Simulation summary

r²SCAN+rVV10 predicts that orthorhombic Rb5As2I2 [Cmce] has a mean Bader charge (Rb) of 0.76 e, a mean Bader charge (As) of -1.08 e and a mean Bader charge (I) of -0.82 e.
DFT (r2SCAN) gives trigonal Rb3LiCr2O8 [P-3m1] a calculated band gap of 3.3 eV.
DFT (r2SCAN) gives orthorhombic Sr3Mg4In4 [Immm] a nearest neighbours (In–In) of 2.98 Å, a nearest neighbours (Mg–In) of 2.98 Å and a nearest neighbours (Sr–In) of 3.51 Å.
r²SCAN+rVV10 gives orthorhombic Hg4TeSe3 [Pmn2_1] a states at the Fermi level per eV per atom of its element (Hg 5d) of 0.001, a states at the Fermi level per eV per atom of its element (Te 5s) of 0.00, a states at the Fermi level per eV per atom of its element (Te 5p) of 0.011 and a states at the Fermi level per eV per atom of its element (Se 4p) of 0.009.
DFT (r2SCAN) predicts that trigonal PdRuF6 [P-31c] has a field gradient Vzz (Ru) of 19.2 ×10²¹ V/m², a field gradient's asymmetry (Ru) of 0.70, a quadrupole coupling size (Ru) of 214 MHz, a highest NQR line (Ru) of 59.4 MHz, a field gradient Vzz (F) of 15.5 ×10²¹ V/m² and a field gradient's asymmetry (F) of 0.34.
r²SCAN+rVV10 gives tetragonal EuOBr [P4/nmm] a bulk over shear modulus of 1.45, a longitudinal sound speed of 3.36 km/s, a transverse sound speed of 2.02 km/s, a mean sound speed of 2.23 km/s, a Debye temperature of 243 K and a minimum lattice thermal conductivity of 0.55 W/(m K).
r²SCAN+rVV10 gives monoclinic C8H5CuN2O2 [P2_1/c] an electron mass (along b) of 0.86 m_e, an electron mass (at 19° from c) of 2.9 m_e and an electron mass (at 19° from the normal to the bc plane) of 5.2 m_e.
DFT (r2SCAN) predicts that rhombohedral Co2NiAl4 [R-3m] has a calculated band gap of 0.0 eV.
DFT (r2SCAN) predicts that orthorhombic Y2CuGa3 [Fmmm] has a permittivity at 633 nm (ε1) of -4.2 and a permittivity at 633 nm (ε2) of 13.
DFT (r2SCAN) gives monoclinic LaBiO3 [P2_1/c] a mean electron effective mass of 0.69 m_e.
r²SCAN+U gives triclinic CaCr(CO3)2 [P-1] a gap slope with pressure of -72.4 meV/GPa, a calculated gap slope with log volume of 5.49 eV, a calculated least direct gap slope with log volume of 5.85 eV, a log moment slope with log volume of 0.13 and a hydrostatic bulk modulus of 75.8 GPa.
DFT (r2SCAN) gives cubic LaAg2Zn [Fm-3m] a colour CIELAB (L*) of 83, a colour CIELAB (a*) of -2, a colour CIELAB (b*) of 23 and a colour CIELAB (C*) of 23.
r²SCAN+rVV10 predicts that C14H11CsO4 [C2/c] has a mean Bader basin volume (Cs) of 35.5 Å³, a mean Bader basin volume (H) of 5.9 Å³, a mean Bader basin volume (C) of 10.5 Å³ and a mean Bader basin volume (O) of 17.3 Å³.
DFT (r2SCAN) gives K5H3S5O14 [C2/m] a shear modulus of 8.8 GPa, a Young's modulus of 23.2 GPa, a Poisson ratio of 0.32, a density of 2.26 g/cm³, a hydrostatic bulk modulus of 20.5 GPa and a universal anisotropy index of 1.2.
DFT (r2SCAN) gives monoclinic La3Rh7As4 [C2/m] a mean interband ε2 from 800 to 2500 nm of 32.
DFT (r2SCAN) gives monoclinic TbPO4 [P2_1/c] a mean electron effective mass of 1.40 m_e.